r²SCAN run on rhombohedral PbZnTe₂ (space group #166), at 3 GPa finished: atomic volume = 27.3 Å³ per atom